Simulation summary

Within PBEsol, YAgTe2 (space group P-421m) (+2% uniaxial strain along [110]) (remark: doubtful) is found to have an εs of 19.7.
Within PBE, delta-HAlO2 (space group Pmn2_1, No. 31) (at 10 GPa) is found to have an εs of 11.0.
KNaGeF6 (space group F-43m, No. 216) was studied in PBEsol, where its εs equals 5.2.
GeSiN2O (space group Cm) (-0.75% biaxial strain in the (100) plane) was studied in PBEsol, where its εs equals 6.9.
Within PBE, BAlN2 (space group P3m1, No. 156) is found to have an εs of 10.7.
Within PBEsol, wurtzite MgTe (space group P63mc) (+2.4% biaxial strain in the (0001) plane) is found to have an εs of 8.2. In the lab, unstrained MgTe (β, wurtzite, P63mc) shows a static permittivity of 6.1.
Ca2TiSnO6 (space group Pmm2) was studied in PBE, where its εs equals 66.0.
Within PBEsol, Na3AsS3 (space group R3c) is found to have an εs of 12.1.